DFT results

Task: estimate the the study of a defect in HSE06 (with r²SCAN+rVV10's lattice and size correction) result for a substitutional hafnium impurity at the indium site (Hf_In) in Be2InAsTe2 [#9].
Answer: Hf donor level below the conduction band minimum (HSE06) 0.89 eV, EA − E_VBM of the defect (HSE06) 2.13 eV and HSE06 ionization energy of the deepest defect level, measured from the nearer band edge 0.89 eV